Simulation summary

tetragonal HgBr (space group I4/mmm) (+1.6% [100] uniaxial strain, lateral dimensions fixed) was studied in optB88-vdW, where its electron effective mass equals 0.35 electron masses.